Formula; Space group; Case; Functional; Remark; Substitution energy [eV]
L12 TiIr3; Pm-3m; Ag-for-Ti substitution, 1 in 8; r²SCAN; -; 5.20
AuAgF6; P312; Cu-for-Ag substitution, 1 in 6; AM05; doubtful: it includes the strain energy of another functional's geometry; -0.61
Rh3AuZn4; Pmmm; Cd-for-Au substitution, 1 in 4; MACE-MPA-0 (machine-learned potential); -; 0.50
YSc6GaN8; Pmm2; As substituting for N (site 4 of 8), 1 in 16; SCAN+rVV10; doubtful: it includes the strain energy of another functional's geometry; 5.00